According to scalar-relativistic r2SCAN, an isolated pair of neutral Mg and Zr atoms (lowest electronic state found, spin-unrestricted) has a twice the total spin projection (2S_z) at 1.1 Å of 4, a twice the total spin projection (2S_z) at 1.2 Å of 4, a twice the total spin projection (2S_z) at 1.6 Å of 0.00, a twice the total spin projection (2S_z) at 2.2 Å of 4, a twice the total spin projection (2S_z) at 2.4 Å of 4 and a twice the total spin projection (2S_z) at 2.6 Å of 4.

According to scalar-relativistic LDA, an isolated pair of neutral Be and Rb atoms (lowest electronic state found, spin-unrestricted) (remark: unlike r2SCAN's) has a twice the total spin projection (2S_z) at 1.6 Å of 1 and a twice the total spin projection (2S_z) at 1.8 Å of 1.

According to scalar-relativistic r2SCAN, a pair of neutral V and Cr atoms in vacuum (most stable electronic state found within the spin-unrestricted approach) has a twice the total spin projection (2S_z) at 0.6 Å of 1, a twice the total spin projection (2S_z) at 0.7 Å of 1, a twice the total spin projection (2S_z) at 0.8 Å of 1, a twice the total spin projection (2S_z) at 0.9 Å of 1, a twice the total spin projection (2S_z) at 1 Å of 1 and a twice the total spin projection (2S_z) at 1.1 Å of 1.

At the scalar-relativistic PBE0 level, a pair of neutral Si and Ar atoms in vacuum (most stable electronic state found within the spin-unrestricted approach) (remark: unlike r2SCAN's) shows a twice the total spin projection (2S_z) at 0.45 Å of 2, a twice the total spin projection (2S_z) at 0.5 Å of 2, a twice the total spin projection (2S_z) at 0.6 Å of 2, a twice the total spin projection (2S_z) at 0.7 Å of 2 and a twice the total spin projection (2S_z) at 0.8 Å of 2.

According to scalar-relativistic r2SCAN, a pair of neutral Si and Tl atoms in vacuum (most stable electronic state found within the spin-unrestricted approach) has a twice the total spin projection (2S_z) at 0.25 Å of 1, a twice the total spin projection (2S_z) at 0.3 Å of 1, a twice the total spin projection (2S_z) at 0.35 Å of 1, a twice the total spin projection (2S_z) at 0.4 Å of 1, a twice the total spin projection (2S_z) at 0.45 Å of 1 and a twice the total spin projection (2S_z) at 0.5 Å of 1.

According to scalar-relativistic r2SCAN, a pair of neutral Y and Lu atoms in vacuum (most stable electronic state found within the spin-unrestricted approach) has a twice the total spin projection (2S_z) at 1.4 Å of 4, a twice the total spin projection (2S_z) at 1.5 Å of 4, a twice the total spin projection (2S_z) at 1.6 Å of 4, a twice the total spin projection (2S_z) at 1.8 Å of 4, a twice the total spin projection (2S_z) at 2 Å of 0.00 and a twice the total spin projection (2S_z) at 2.2 Å of 4.

At the scalar-relativistic CCSD(T) level, a pair of neutral Sc and Se atoms in vacuum (most stable electronic state found within the spin-unrestricted approach) (remark: less sure, as one determinant describes the pair poorly; unlike r2SCAN's) shows a twice the total spin projection (2S_z) at 1.2 Å of 1.

At the scalar-relativistic MP2 level, a pair of neutral Sc and Sn atoms in vacuum (most stable electronic state found within the spin-unrestricted approach) (remark: unlike r2SCAN's) shows a twice the total spin projection (2S_z) at 2.4 Å of 3.

According to scalar-relativistic r2SCAN, a pair of neutral Ne and Re atoms in vacuum (most stable electronic state found within the spin-unrestricted approach) has a twice the total spin projection (2S_z) at 3.25 Å of 5.

According to scalar-relativistic r2SCAN, a pair of neutral Xe and Lu atoms in vacuum (most stable electronic state found within the spin-unrestricted approach) has a twice the total spin projection (2S_z) at 1.1 Å of 1, a twice the total spin projection (2S_z) at 1.2 Å of 1, a twice the total spin projection (2S_z) at 1.3 Å of 1, a twice the total spin projection (2S_z) at 1.4 Å of 3, a twice the total spin projection (2S_z) at 1.5 Å of 3 and a twice the total spin projection (2S_z) at 1.6 Å of 1.

According to scalar-relativistic Hartree-Fock, a pair of neutral H and Rb atoms in vacuum (most stable electronic state found within the spin-unrestricted approach) (remark: unlike r2SCAN's) has a twice the total spin projection (2S_z) at 1 Å of 2.

At the scalar-relativistic r2SCAN level, a pair of neutral Ru and Ba atoms in vacuum (most stable electronic state found within the spin-unrestricted approach) (remark: spin-contaminated, so the true ground state's may differ) shows a twice the total spin projection (2S_z) at 0.7 Å of 0.00 and a twice the total spin projection (2S_z) at 0.9 Å of 0.00.